We ran r²SCAN on the oxygen vacancy near the interface between amorphous Al₂O₃ and ZnO(112̄0) (distance from interface 1 into ZnO = 3.8 Å, 4 bonds to Zn) (remark: one site in one model; shallow levels aren't counted) and found that its most stable defect charge state with the Fermi energy at the valence-band maximum of ZnO is 2 e and its equilibrium charge state with EF at the conduction band edge of ZnO is 0.00 e.